{"formula": "MoS₂", "sg": "#194", "case": "point defect V(Mo), under the most favorable growth conditions for the defect", "xc": "r²SCAN+rVV10 with HSE06 band edges", "remark": "The perfect crystal gains by a distortion that a defect or a carrier set off in another calculation, so it is probably unstable at 0 K, and these numbers are for the undistorted form", "ΔE_f(q = +1) with the Fermi energy at the VBM [eV]": 4.61, "ΔE_f(q = 0) with the Fermi energy at the VBM [eV]": 4.51, "ΔE_f(q = -1) with the Fermi energy at the VBM [eV]": 5.27, "ΔE_f(q = -2) with the Fermi energy at the VBM [eV]": 6.54, "ΔE_f(q = -3) with the Fermi energy at the VBM [eV]": 7.96, "ΔE_f(q = -4) with the Fermi energy at the VBM [eV]": 9.14}